Relaxed structures from a DFT study of these cases:
- bis(cyclopentadienyl)ruthenium adsorbed on bare amorphous HfO2
- the reaction RuCp2 → Ru(C5H5)* + C5H5* (RuCp2 = bis(cyclopentadienyl)ruthenium) on bare amorphous HfO2

They can include metastable forms and reference structures, such as a clean host or a free molecule. Learned potentials proposed many of the starting structures, and made any amorphous part.

A slab (C10H16Hf28O59Ru), relaxed in r2SCAN+rVV10 with the first 49 atoms held:
114
Lattice="11.0452 0 0 -0.3012 10.8186 0 0 0 32.5" pbc="T T F"
H 3.936 6.808 6
O 4.146 7.474 6.655
H 0.503 1.544 7.021
H 2.618 3.776 7.006
O 1.034 0.885 7.479
O 1.971 3.436 7.627
H 6.892 8.544 7.691
O 1.544 9.102 7.87
O 9.528 8.735 8.066
Hf 3.057 7.979 8.209
H 4.377 10.627 8.22
O 2.018 6.307 8.3
O 4.565 9.685 8.312
O 6.901 8.256 8.61
Hf -0.088 9.996 8.558
O 10.165 4.413 8.75
Hf 2.333 1.742 8.914
O 4.261 1.958 8.916
Hf 1.026 4.792 8.981
H 6.879 6.044 8.958
O 9.872 0.572 9.287
O 6.962 5.309 9.578
O 7.57 2.533 9.751
Hf 8.725 8.243 9.782
O 1.72 0.124 9.932
Hf 5.617 9.168 10.042
O 1.548 3.061 10.13
Hf 8.717 4.309 10.109
O 3.958 7.954 10.117
Hf 5.618 2.347 10.356
O 9.403 6.454 10.39
O 10.53 9.066 10.431
O 5.564 0.263 10.567
Hf 8.797 1.012 10.78
O 7.66 9.826 10.836
O 0.983 5.385 10.872
O 5.046 4.194 10.951
O 6.887 7.56 10.973
O 9.74 2.813 11.216
Hf 6.206 5.764 11.69
O 1.466 8.172 11.661
Hf 0.732 10.249 11.7
Hf -0.152 6.857 11.828
Hf 0.517 3.438 11.92
O 7.726 4.499 11.956
O 4.279 2.08 12.061
O 6.846 1.814 12.203
Hf 3.387 7.977 12.179
O 5.192 9.052 12.168
O 9.936 0.202 12.291
O 4.17 6.134 12.314
O 0.982 1.5 12.382
Hf 5.174 0.302 12.641
O 10.309 5.035 12.593
O 2.81 10.169 12.553
Hf 7.384 8.718 12.739
Hf 4.008 3.955 12.755
O 9.39 8.105 12.808
O 2.045 4.09 13.138
O 6.764 6.889 13.408
O 6.72 10.469 13.535
Hf 7.485 3.135 13.61
O 5.769 4.431 13.624
O 0.47 9.959 13.718
O 0.419 6.885 13.902
Hf 10.734 1.067 14.02
O -0.033 3.166 14.251
O 3.074 8.079 14.334
O 8.756 1.682 14.407
O 4.541 0.095 14.52
O 3.826 2.807 14.628
Hf 10.409 5.211 14.579
O 8.414 4.74 14.669
Hf 2.334 10.029 14.719
Hf 10.269 8.555 14.754
O 7.897 8.676 14.938
O 1.575 1.239 15.043
Hf 1.946 3.399 15.07
O 6.327 2.523 15.164
O 3.392 5.193 15.229
Hf 7.592 6.55 15.184
Hf 7.637 10.78 15.254
O 9.671 10.46 15.421
Hf 5.118 4.234 15.73
O 9.571 6.814 15.68
O 0.943 5.073 15.847
Hf 2.163 6.843 15.807
O 0.99 8.641 15.771
Hf 4.924 1.243 16.171
O 6.298 5.744 16.345
O 3.202 0.137 16.598
O 6.572 0.208 16.629
Ru 1.595 1.24 17.104
O 4.639 2.979 17.164
H 9.946 2.402 17.333
H 4.875 6.733 17.459
H 3.594 9.094 17.538
C 3.838 6.882 17.713
C 3.168 8.125 17.747
C 10.828 2.131 17.897
H 1.004 3.992 17.864
H 3.137 4.818 18.122
C 2.919 5.876 18.074
C 0.906 2.964 18.171
C 1.838 7.885 18.158
H 1.061 8.628 18.232
C 1.676 6.501 18.341
H 10.175 10.802 18.396
C 0.055 0.86 18.49
H 0.754 6.011 18.617
C 1.849 2.223 18.975
C 1.309 0.93 19.194
H 2.81 2.585 19.31
H 1.785 0.12 19.725
